{"compound": "LaYH4", "space_group": "P4/mmm, #123", "system": "(1,1) superlattice", "method": "vdW-DF-C09", "computed band gap Eg [eV]": 0.00}
{"compound": "CaO2", "space_group": "Immm, #71", "system": "under biaxial strain of -1.5% in the (100) plane", "method": "HSE06", "computed band gap Eg [eV]": 4.10}